Calculated properties

compound & symmetry & system & functional & remark & result \\
\hline
SrCuCo2F8(100) surface & Cmmm & d_slab = 10.2 Å & r2SCAN meta-GGA & - & electron affinity χ 5.87 eV \\
Ti$_{4}$Nb$_{3}$ & I4/mmm, tetragonal & (110) facet, 6.9 Å thick & HSE06 hybrid DFT & - & work function φ 4.62 eV \\
TiRh3 & Pm-3m & (111) surface, 13.2 Å film & r2SCAN meta-GGA & - & surface energy per unit area 2.32 J m-2 \\
HfTaSe$_{2}$Te$_{2}$ & P$\bar{1}$, triclinic & neutral antisite tellurium on the selenium sublattice (next to 2 Hf and 1 Ta), vs. pure elements, 24 atoms/cell & rVV10 & doubtful: it relaxed to a cell whose proportions differ from the given one's by over 8% & energy of formation 0.82 eV \\
FeNb$_{2}$O$_{6}$ & C2/m, monoclinic & (001) facet, 17.9 Å thick & HSE06 hybrid DFT & - & ionization energy 5.16 eV \\
NiAuTe$_{4}$ & P2/m, monoclinic & - & MS1 & - & D(E) averaged from about 0.4 eV below to about 0.4 eV above E$_{F}$ 0.512 states/eV per atom \\
Hg$_{2}$Zn$_{2}$Se$_{3}$Te & P$\bar{4}$m2, tetragonal & neutral fluorine interstitial, vs. pure elements, 32 atoms/cell & SevenNet-l3i5 (machine-learned potential) & - & energy of formation -2.03 eV \\
Bi$_{5}$S$_{8}$ & F$\bar{4}$3m, cubic & neutral bismuth self-interstitial, 26 atoms per supercell & r2SCAN+SOC & - & D(E) averaged from about 0.4 eV below to about 0.4 eV above E$_{F}$ 0.119 states/eV per atom \\
MgZrSb$_{2}$ & P$\bar{3}$m1, trigonal & (10$\bar{1}$0) facet, 14.1 Å thick & MS-B86bl & - & calculated band gap 0.00 eV \\
ScInAl6N8 & C2/m & - & HSE06 hybrid DFT & - & calculated widest band gap in the vicinity of the Fermi level 3.212 eV; calculated energy gap between occupied and unoccupied states 3.212 eV \\
Sc$_{7}$NiI$_{12}$ & R$\bar{3}$, rhombohedral & neutral iodine self-interstitial, 40 atoms per supercell & BLYP & - & calculated widest band gap in the vicinity of the Fermi level 0.345 eV; calculated energy gap between occupied and unoccupied states 0.000 eV \\
Zr$_{5}$NbC$_{5}$ & C2/m, monoclinic & - & r2SCAN meta-GGA & - & volume per atom 13.8 Å³ per atom \\
BaAuGa & P2$_{1}$3, cubic & (001) facet, 6.9 Å thick & HSE06 hybrid DFT & doubtful: the gap is so narrow that the bands may be crossed or inverted & calculated direct band gap 0.225 eV \\
BaPbZr$_{2}$O$_{6}$ & Fm$\bar{3}$m, cubic & - & DFT (PBEsol) & doubtful & hole effective mass m$_{h}$* harmonically averaged over directions 1.545 m0 \\
ScPdCuSn & F$\bar{4}$3m, cubic & - & r2SCAN+D3(BJ) & - & D(E) averaged from about 0.4 eV below to about 0.4 eV above E$_{F}$ 0.332 states/eV per atom \\
Nb$_{4}$InC$_{2}$Se & P$\bar{6}$m2, hexagonal & - & LAK & - & D(E) averaged from about 0.4 eV below to about 0.4 eV above E$_{F}$ 0.418 states/eV per atom \\
AgSn$_{2}$TeSe$_{3}$ & R$\bar{3}$m, rhombohedral & neutral antisite tellurium on the tin sublattice (next to 6 Se), vs. pure elements, 28 atoms/cell & PET-OMat-S (machine-learned potential) & - & energy of formation 1.10 eV \\
Cs$_{2}$BiF$_{6}$ & Fm$\bar{3}$m, cubic & (111) facet, 10.7 Å thick & r2SCAN meta-GGA & - & work function φ 5.58 eV \\
Ni$_{2}$B & I4/mcm, tetragonal & scandium atom occupying a nickel lattice site, 1 of 16 replaced & r2SCAN meta-GGA & - & unit-cell edge length a 4.995 Å; lattice parameter c 4.286 Å; mean dopant-site bond length (CN = 15) 2.544 Å; relative variation of the volume per atom 4.466 % \\
BaIn$_{2}$Ga$_{2}$ & I4/mmm, tetragonal & (100) facet, 9.5 Å thick & r2SCAN meta-GGA & - & surface energy per unit area 0.65 J m-2 \\
CsScCdCl$_{6}$ & P312, trigonal & neutral chlorine-site vacancy, vs. pure elements, 27 atoms/cell & MACE-MPA-0+D3(BJ) (machine-learned potential) & - & energy of formation 2.92 eV \\
MgSc$_{2}$Au$_{4}$In & - & thin film exposing the (11$\bar{2}$0) face, ~12 Å thick ({110} of the parent cubic lattice) & optPBE-vdW & - & D(E) averaged from about 0.2 eV below to about 0.2 eV above E$_{F}$ 0.561 states/eV per atom \\
AlB2-type NbB$_{2}$ & P6/mmm, hexagonal & aluminum atom occupying a boron lattice site, with 2.78% aluminum & BEEF-vdW & - & D(E) averaged from about 0.4 eV below to about 0.4 eV above E$_{F}$ 0.352 states/eV per atom \\
SrIr$_{2}$Zn & R$\bar{3}$m, rhombohedral & platinum atom occupying an iridium lattice site, 1 of 16 replaced & HSE06 hybrid DFT & doubtful: it includes the strain energy of another functional's geometry & substitutional energy -0.97 eV \\